First-principles data

Crystal & Space group & Functional & Result \\
\hline
Hf2Ni3PdAl2 & P-4m2, no. 115 & r2SCAN meta-GGA & Pd NQCC (absolute value) 5.87 MHz; maximum palladium nuclear quadrupole resonance (NQR) frequency 1.76 MHz; Vzz at the Al nucleus 0.08 ×10²¹ V/m²; asymmetry parameter of the electric field gradient at Al 0.70; Al NQCC (absolute value) 0.275 MHz; maximum aluminum nuclear quadrupole resonance (NQR) frequency 0.076 MHz \\
SrCuRuO6 & C2, no. 5 & r²SCAN+U & Cu NQCC (absolute value) 77.6 MHz; maximum copper nuclear quadrupole resonance (NQR) frequency 39.1 MHz; Vzz at the Ru nucleus -2.86 ×10²¹ V/m²; asymmetry parameter of the electric field gradient at Ru 0.41; Ru NQCC (absolute value) 31.8 MHz; maximum ruthenium nuclear quadrupole resonance (NQR) frequency 9.25 MHz \\
RbTaTe3 & P63/mmc & r²SCAN+rVV10 & Ta NQCC (absolute value) 1127 MHz; maximum tantalum nuclear quadrupole resonance (NQR) frequency 242 MHz; Vzz at the Te nucleus 13.2 ×10²¹ V/m²; asymmetry parameter of the electric field gradient at Te 1 \\
CuMnRuO6 & C2/c, no. 15 & r²SCAN+U & Mn NQCC (absolute value) 3.76 MHz; maximum manganese nuclear quadrupole resonance (NQR) frequency 1.01 MHz; Vzz at the Ru nucleus -4.04 ×10²¹ V/m²; asymmetry parameter of the electric field gradient at Ru 0.43; Ru NQCC (absolute value) 44.9 MHz; maximum ruthenium nuclear quadrupole resonance (NQR) frequency 13.0 MHz \\
KMnFeCl6 & P312, no. 149 & r²SCAN+U+rVV10 & Mn NQCC (absolute value) 4.60 MHz; maximum manganese nuclear quadrupole resonance (NQR) frequency 1.38 MHz; Vzz at the Fe nucleus -0.30 ×10²¹ V/m²; asymmetry parameter of the electric field gradient at Fe 0.00; Vzz at the Cl nucleus 8.78 ×10²¹ V/m²; asymmetry parameter of the electric field gradient at Cl 0.88 \\
Ba2InGa3Sn4 & P-4m2, no. 115 & r2SCAN meta-GGA & In NQCC (absolute value) 106 MHz; maximum indium nuclear quadrupole resonance (NQR) frequency 17.6 MHz \\
MgNi3In2 & P6/mmm, no. 191 & r2SCAN meta-GGA & Ni NQCC (absolute value) 10.5 MHz; maximum nickel nuclear quadrupole resonance (NQR) frequency 5.46 MHz; Vzz at the In nucleus -18.6 ×10²¹ V/m²; asymmetry parameter of the electric field gradient at In 0.00; In NQCC (absolute value) 346 MHz; maximum indium nuclear quadrupole resonance (NQR) frequency 57.7 MHz \\
La3IrAl3Si2 & P-62m, no. 189 & r2SCAN meta-GGA & Al NQCC (absolute value) 10.4 MHz; maximum aluminum nuclear quadrupole resonance (NQR) frequency 3.08 MHz; Vzz at the Si nucleus -4.96 ×10²¹ V/m²; asymmetry parameter of the electric field gradient at Si 0.00 \\